First-principles data

| crystal | space group | theory | T$_{c}$ (isotropic Migdal–Eliashberg) [K] |
|---|---|---|---|
| ZrBeB | P-6m2 | isotropic Eliashberg theory in PBEsol | 0.5 |